First-principles data

Compound, Symmetry, System, Functional, Result, lab value
TiTa3Nb4, P4/mmm, -, r2SCAN, volume per atom 17.9 Å³/atom, -
marcasite CoS₂, -, -, PBEsol, mean density of states in a window of roughly ±0.2 eV centred on EF 0.546 states/eV per atom; DOS spin polarization near EF 28.20 %; maximum site-projected spin moment 0.775 μ_B, "CoS2 (pyrite type, Pa-3): ordered moment 0.882 μB (single crystal, for Co, 20 K, unpolarised neutron diffraction)"
MoTeS₄, "P2/m, No. 10", +2% biaxial strain parallel to (100), LDA, mean density of states in a window of roughly ±0.2 eV centred on EF 0.699 states/eV per atom; DOS spin polarization near EF 2.29 %; maximum site-projected spin moment 1.039 μ_B, -
FeIr₂Rh, "I4̄m2, No. 119", under an applied pressure of 6 GPa, PBEsol, volume per atom 13.0 Å³/atom, -